DFT results

| Crystal | Symmetry | Case | Functional | Remark | Result |
|---|---|---|---|---|---|
| a-InGaZnO₄ cooled at a rate of 3 × 10¹² K/s | - | Ga atom (bonded to 5 O; 2.01 Å from the defect) at an O vacancy (charge +2; the missing O was bonded to 2 In and 2 Ga; nearest metals Ga at 2.0 Å, Ga at 2.3 Å, In at 2.5 Å, In at 2.5 Å and Ga at 3.0 Å) | DFT-r2SCAN | such values missed their lab check; a learned potential made the glass | ⁷¹Ga C_Q 12.7 MHz; asymmetry ηQ of the quadrupole coupling tensor 0.06 |
| gas-phase bond fission of TiHF₃ yielding TiHF₂ + F | - | - | PBE0-D3(BJ)//ωB97X-D3(BJ) | not checked against measurements | energy required to break the bond at T = 0 K 5.82 eV |
| polar Pca2₁ HfO₂ containing Be on 3.12% of cation sites together with compensating O-site vacancies on 1.56% of O sites | - | (001) thin film under +2% epitaxial strain, equal biaxial, one Hf₃₁BeO₆₃ SQS supercell, single-domain, Cartesian 1 along the longest lattice vector of the polar cell, 3 along +P with fluorite as the zero of polarization | r²SCAN+rVV10 | not checked against measurements | elastic stiffness C11 255 GPa; elastic stiffness C22 360 GPa; elastic stiffness C33 336 GPa; elastic stiffness C23 101 GPa; elastic stiffness C13 68 GPa; elastic stiffness C12 80 GPa |
| amorphous phase of In-Ga-Zn-O with 2:1:1 cation stoichiometry | - | O atom (of a hydroxyl; neighbours Ga at 2.03 Å (which has 5 O), In at 2.30 Å (4 O); H at 0.980 Å; 0.98 Å from the defect) at interstitial H (charge -1; as a hydroxyl; nearest metals Ga at 2.4 Å, Ga at 2.7 Å, In at 2.7 Å, Ga at 2.8 Å and Ga at 3.1 Å) | DFT-r2SCAN | not checked against measurements; a learned potential made the glass; the structure isn't a minimum in HSE06; it may ionize in a larger cell; metals trap two of the electrons, and in HSE06 such forms are almost never as stable as charge +1; without the cell's charged background, about 0.2 eV higher per unit of positive charge; with the core hole its sign may differ | ΔEB(O 1s, initial state) with respect to the pristine-film O average 0.47 eV; change in the atom's initial-state O 1s binding energy on introducing the defect 0.44 eV |
| reaction CCHCHCCHC* → CHCCHCHC* + C* on Rh(111) precovered with 4.0 CO per nm² | - | cell cross-section 1.01 nm^2 | optB88-vdW//rev-vdW-DF2 | not checked against measurements | reaction energy with each species adsorbed separately 0.12 eV |
| single Sn atom on free-standing monolayer 1H-TaS₂ with a single Ta vacancy | - | - | rev-vdW-DF2 | the same calculation in r2SCAN+rVV10 missed its lab check | adsorption energy at the most stable site, relative to the isolated atom (positive = bound) 5.35 eV; energy at the top of the pass-through barrier, relative to the atom far from the sheet -4.33 eV; energy change on moving one Sn atom from the bulk to its most stable site -2.06 eV; transition-state energy for passing through the sheet, relative to bulk Sn -1.04 eV; most favourable site energy, adatom on the perfect sheet taken as zero -1.47 eV; energy change from an adatom on the pristine sheet to the transition state for crossing the sheet -0.45 eV |
| silicon | - | complex of a substitutional Ge impurity and a substitutional Zn impurity (Ge_Si–Zn_Si), charge 0, spin 1, about Cs symmetry, nucleus: Si with 1 Zn at 2.33 Å and 3 Si at 2.34 Å, 3.98 Å from the atom with the most spin | DFT-HSE06 | the ground state is unsure | Voronoi atomic spin population ρ 0.010 electrons; spin-up minus spin-down s occupation in the atom's PAW sphere -0.002 electrons; Np↑ − Np↓ in the atom's PAW sphere 0.002 electrons; d contribution to the site's PAW-sphere spin magnetisation 0.004 electrons |
| gaseous Ga(SiH3) | - | name: (silyl)gallium | binary-encounter-Bethe (BEB) theory on Hartree-Fock orbitals with an ωB97M-V threshold | not checked against measurements | total ionisation cross section σ_ion for 50 eV electrons 8.63 Å²; total ionisation cross section σ_ion for 70 eV electrons 8.50 Å²; total ionisation cross section σ_ion for 100 eV electrons 7.81 Å²; total ionisation cross section σ_ion for 200 eV electrons 5.84 Å²; total ionisation cross section σ_ion for 500 eV electrons 3.41 Å²; total ionisation cross section σ_ion for 1000 eV electrons 2.11 Å² |
| SiH3F adsorbed on Ni/Si-terminated NiSi(111) | - | - | r²SCAN+rVV10//rev-vdW-DF2 | the same calculation in rev-vdW-DF2 missed its lab check | Ead (negative = bound) -0.33 eV; E_f [HF(g)/SiH₄(g)/H₂(g) reference] -1.48 eV |
| Al on Hf's site in a stack of amorphous HfO₂ between Pt(111) electrodes | - | within the amorphous HfO₂ layer, d = 9.0 Å from the electrode's outermost plane, interface 2, 7 O neighbours, 9.9×10¹³ cm^-2 | DFT-HSE06 | one site in one model; the defect moves or rebonds away from this site; includes a wider rearrangement of the stack; run without spin; a hybrid's energy for a metal is a doubtful reference; not checked against measurements | defect formation energy with EF at the electrode's Fermi level, referenced to bulk fcc Al and hcp Hf 3.97 eV |
| gas-phase dissociative electron attachment e⁻ + WCl5(NEtMe) → WCl5 + NEtMe⁻ | - | - | r²SCAN-D4//ωB97X-D3(BJ) | not checked against measurements | thermodynamic threshold energy at 0 K 1.71 eV |
| clean Mo(110) | - | reaction [C2H5O]* + Mo(NtBu)2(NMe2)2 → NMe2* + [C2H5O]Mo(NtBu)2(NMe2) (Mo(NtBu)2(NMe2)2 = bis(tert-butylimido)bis(dimethylamido)molybdenum) at a full inhibitor layer of ethanol (bound by EtOH → C2H5O* + ½ H2; 5.9 per nm²), 1.54 nm² supercell, gas pressure 10 Pa | transition-state theory on r²SCAN+rVV10 | not checked against measurements; from a constrained structure, not a true saddle; with estimated vibrations | activation energy of the reaction from the adsorbed state, from the local Arrhenius slope at 250 °C 1.56 eV; log10 of the forward prefactor in s⁻¹ at 250 °C, with the adsorbed state as the initial state 9.5; log10 of the surface reaction rate constant relative to the adsorbed state, k in s⁻¹, T = 250 °C -5.5; log10 of the reverse rate constant in s⁻¹ at 250 °C 6.6; decadic logarithm of the reaction probability per incident molecule at 250 °C -19.0 |
| Ca2Pd2Ge | Fdd2 | r2SCAN structure, axes c < a < b | DFT-PBEsol | - | Fermi velocity averaged over the Fermi surface 3.92 ×10⁵ m/s |
| one Xe atom on free-standing graphene with a ten-atom hole (two fused rings) whose 8 rim atoms each carry one H | - | - | transition-state theory on RPBE-D3(0) on r²SCAN+rVV10 geometries | not checked against measurements; rough, by a factor of ten or more; no tunnelling | decadic logarithm of the sheet penetration rate (s⁻¹ per opening, from free gas at 1 bar, 25 °C) 0.3; decadic logarithm of the sheet penetration rate (s⁻¹ per opening, from free gas at 1 bar, 400 °C) 3.5 |
| vitreous Al₂O₃ | - | reaction Al-O + H2 → Al-H + H-O of one molecule with one Al-O bond, mean value for 3 representative bonds | r²SCAN+rVV10 | barely checked against measurements; a learned potential made the glass; probably about 0.2 eV too low, to judge by coupled cluster on molecules; the search is unsure in glasses with a metal; many such bonds gave no path; at some sites the attacked bond doesn't fully break; at some sites a higher saddle may lie on the way | saddle-point energy (isolated molecule + pristine glass taken as zero) 2.72 eV |
| SiH3(NMe2) adsorbed on bare Si0.5Ge0.5(100), with buckled dimers (p(2×2)) | - | not dissociated, surface concentration 0.82E14 cm-2 | r²SCAN+rVV10 | this method missed its lab check; one random arrangement of the alloy; at best metastable, as a reacted form is lower in r2SCAN+rVV10 | energy of adsorption, negative when adsorption is favorable -1.71 eV |
| Ru(0001), with a quarter layer of O in hcp hollows (2×2) | - | surface Ru atom (bonded to H and 9 Ru; 1.2 Å below the adsorbate-free surface's top heavy atom; one of 2 alike) beside intact adsorbed SiMe3(NHSiMe3), coverage 0.99 per nm² | r²SCAN on r²SCAN+rVV10 geometries | - | ground-state QTAIM charge of Ru 0.04 e; q_Bader(Ru) with the core hole (hole charge included) -0.24 e |
| AlHF₂(ads) → AlF₂(ads) + H(ads) on Al-terminated Al₃Ta(110) | - | - | RPBE//rev-vdW-DF2 | this method puts whole depositions too far uphill | reaction energy with each species adsorbed separately 0.65 eV |
| β-ZrF4(100) with one added ZrF4 unit | - | reaction Zr* + 4 F* + 2 C2H6(g) → ZrF2(C2H5)2(g) + 2 HF(g) at the added Zr atom (originally bonded to 6 F), 1.54 nm² cell | HSE06-D3(BJ)//r²SCAN+rVV10 | r2SCAN+rVV10 missed its lab check on which materials etch | overall reaction energy per atom removed 6.42 eV |
| cubic Sc2O3 | Ia-3 | P on O's site | r²SCAN with HSE06 band edges | the host's gap may be too narrow; this method missed its lab check | (+/3+) CTL above the VBM 2.61 eV; (+/3+) CTL below the CBM 3.08 eV; (-/+) CTL above the VBM 3.48 eV; (-/+) CTL below the CBM 2.21 eV |
| fluorinated β-Ga2O3(010), with 2.9 terminal F and 8.7 bridging F per nm² | - | surface Ga atom (bonded to 2 F and 3 O; 1.6 Å below the surface's top heavy atom; one of 4 alike) | r²SCAN ΔSCF on r²SCAN+rVV10 geometries | its lab check passed, but had no case like this; the surface is metastable, as it has a lower form | Ga 2p3/2 core-level shift with respect to the substrate line 0.07 eV; initial-state Ga 2p3/2 chemical shift referenced to the substrate signal -0.40 eV; final-state term of ΔEB(Ga 2p3/2) relative to the substrate peak 0.47 eV |
| HfO₂ on In₃GaZn₂O₈ (both amorphous) | - | Hf atom (bonded to 7 O at 2.05 to 2.37 Å; 1.4 Å into the amorphous HfO2 from the interface) in a stack | HSE06 ΔSCF | atoms' shifts narrowly missed their lab check; one small model of the interface; the frozen core made Hf's shifts 21% too large in test molecules | Hf 4f core-level shift with respect to the mean binding energy in the a-HfO₂ interior 0.22 eV |
| N(CH₃)₃(ads) → CH₃N(CH₂)CH₃(ads) + H(ads) on Al-terminated RuAl(100) | - | - | RPBE//rev-vdW-DF2 | not checked against measurements | reaction energy with each species adsorbed separately -0.04 eV |
| electron-induced heterolytic cleavage OsF₅ → OsF₄⁺ + F⁻ in the gas phase | - | - | PBE0-D3(BJ)//ωB97X-D3(BJ) | not checked against measurements; a ground state's spin is unsure | thermodynamic threshold energy at 0 K 11.02 eV |
| unsupported 6-cation-layer (001) slab cleaved from ferroelectric o-Hf₀.₅Zr₀.₅O₂ (Pca21) | - | [001] polar axis, Hf and Zr on alternating atomic planes, coverage per 26 Å² of 1 OH⁻ (positive face) and 1 H⁺ (negative face) | r²SCAN+rVV10 | not checked against measurements | interlayer relaxation between cation layers 1 and 2 relative to the bulk (numbered from the positive polar surface) -4.0 %; interlayer relaxation between cation layers 2 and 3 relative to the bulk (numbered from the positive polar surface) -0.5 %; interlayer relaxation between cation layers 3 and 4 relative to the bulk (numbered from the positive polar surface) -0.5 %; interlayer relaxation between cation layers 4 and 5 relative to the bulk (numbered from the positive polar surface) 0.4 %; interlayer relaxation between cation layers 5 and 6 relative to the bulk (numbered from the positive polar surface) -1.3 % |
| third transition state in the aqueous cleavage of the B-O bond of B(OH)2-OSi(OH)3 (a cluster model of borosilicate glass) by HF2⁻ | - | 3 further explicit waters, etchant at 1 mol/L, associative path; at this point: B-O breaks and H transfer | B3LYP-D4/C-PCM | - | internuclear distance of the scissile B–O bond to the leaving group 2.015 Å; imaginary frequency magnitude 186 cm⁻¹ |
| rock salt AlN with Gd on 25% of the cation sites | - | stress-free, one quasi-random Al36Gd12N48 cell | HSE06 on r²SCAN+rVV10 geometries | not checked against measurements; 4f levels left out | valence-band-edge shift from the wurtzite phase, referenced to the anions 0.54 eV; CBM offset from the wurtzite phase with alignment at the anions -0.48 eV |
| gas-phase protolysis Pt(acac)2 + HI → Pt(acac)I + Hacac | - | Hacac: acetylacetone (enol), acac: acetylacetonate | transition-state theory with Eckart tunneling on r²SCAN-D4//ωB97X-D3(BJ) | the same calculation in ωB97M-V missed its lab check on rates | log10 of the high-pressure-limit rate constant (cm³ molecule⁻¹ s⁻¹) at 100 °C -26.7; log10 of the high-pressure-limit rate constant (cm³ molecule⁻¹ s⁻¹) at 200 °C -23.9; log10 of the high-pressure-limit rate constant (cm³ molecule⁻¹ s⁻¹) at 300 °C -22.0; log10 of the high-pressure-limit rate constant (cm³ molecule⁻¹ s⁻¹) at 400 °C -20.6 |
| the reaction SiHN(CH3)2* → SiN(CH3)2* + H* on Si-terminated MnP-type RhSi(011) (axes b < a < c) | - | - | r²SCAN+rVV10//rev-vdW-DF2 | the same calculation in rev-vdW-DF2 missed its lab check | activation barrier relative to the adsorbed reactant 0.80 eV |
| 1 ML pseudomorphic W/Ta(110) | - | - | r²SCAN+rVV10 | the added element's arrangement is assumed | W d-band center relative to EF, topmost layer 0.43 eV |
| a free-standing (111) film of 5 cation layers cut from cubic P-43m ZrO2 | - | with 2 × (O replaced by NH) on each face per 45 Å² cell | r²SCAN+rVV10 | not checked against measurements; the film left that phase as it relaxed, and what it became depends on the search; sensitive to the arrangement of H | abs(E_vac(top face) − E_vac(bottom face)) 0.00 eV |
| polar Pca2₁ Hf₀.₇₅Zr₀.₂₅O₂ containing Sc on 6.25% of cation sites together with compensating O-site vacancies on 1.56% of O sites | - | zero pressure, one Hf₂₃Zr₇Sc₂O₆₃ SQS | DFT-HSE06 | not checked against measurements | average high-frequency dielectric constant ε∞ 4.44 |